DFT (PBEsol) predicts that a two-dimensional (2D) nanosheet of Sn2SeSO8 (remark: doubtful) has an IP of 7.93 eV.
HSE06@PBE predicts that the (11-20) face of Zn2MgTe3 (P3m1) (8.7 Å thin film) has an IP of 5.89 eV.